First-principles data

## W_N(inner) in freestanding 1L WSi₂N₄
rev-vdW-DF2 results
most stable charge with Fermi level in mid gap: 0.00 e

## Te_Se in free-standing monolayer 1T-HfSe₂
hybrid DFT (HSE06) results
most stable charge with Fermi level in mid gap: 0.00 e
only stable charge: 0.00 e

## 2% biaxially tensile-strained free-standing ML 2H-WSe₂ containing one Se_W defect
dielectric-dependent range-separated hybrid r2SCAN results
most stable charge with Fermi level in mid gap: 0.00 e
highest stable charge: 1 e
lowest stable charge: -1 e

## S_Pt in free-standing monolayer 1T-PtS₂
hybrid DFT (HSE06) results
remark: a charge is only barely stable
most stable charge with Fermi level in mid gap: 0.00 e
highest stable charge: 1 e
lowest stable charge: -1 e